Computed values

## CdGaBO4 (I-4), (100) surface
r²SCAN results
surface energy γ: 1.59 J/m2

## bismuth indium sulfide Bi3InS6 (R3m, rhombohedral), (10-17) facet
r2SCAN+rVV10 results
surface energy γ: 0.51 J/m2

## Mg2Ge3O8(100) surface (C2/m, monoclinic)
r²SCAN results
surface energy γ: 0.94 J/m2

## digallium triselenide (Ga2Se3) (P-3m1, trigonal), (11-23) facet
r2SCAN+rVV10 results
remark: perhaps lowered by a distortion
surface energy γ: 0.21 J/m2

## AgHgBr3 (P21/m), (101) surface
r2SCAN+D4 results
remark: perhaps lowered by a distortion
surface energy γ: 0.25 J/m2

## intermetallic CaNiGa4(010) surface (Cmcm, orthorhombic), ISPIN = 1
r²SCAN results
surface energy γ: 1.02 J/m2

## potassium manganese oxide K3Mn2O8 (R-3m, rhombohedral), (0001) facet
r²SCAN results
surface energy γ: 0.25 J/m2

## intermetallic La3PtSn(103) surface (Pnma, orthorhombic)
r²SCAN results
surface energy γ: 0.81 J/m2

## bismuth gold oxide Bi2Au4O5 (Pnna, orthorhombic), (101) facet
r²SCAN results
surface energy γ: 0.43 J/m2

## vanadium boride V5B6 (Cmmm, orthorhombic), (010) facet
r2SCAN+rVV10 results
surface energy γ: 4.26 J/m2

## Ba3FeNb2O9 (P-3m1), (10-11) surface
r²SCAN results
surface energy γ: 1.11 J/m2

## sodium zinc germanide NaZnGe (P21/c, monoclinic), (011) facet
r²SCAN results
surface energy γ: 0.57 J/m2

## gold titanium nitride AuTi5N4 (P63/mmc, hexagonal), (10-17) facet
r²SCAN results
surface energy γ: 2.10 J/m2

## dizirconium carbide (Zr2C) (R-3m, rhombohedral), (10-14) facet
r²SCAN results
surface energy γ: 1.80 J/m2

## intermetallic Sr4Bi3(310) surface (I-43d, cubic)
r²SCAN results
surface energy γ: 0.52 J/m2

## barium niobium oxide Ba5Nb2O10 (Cmc21, orthorhombic), (130) facet
r²SCAN results
surface energy γ: 0.74 J/m2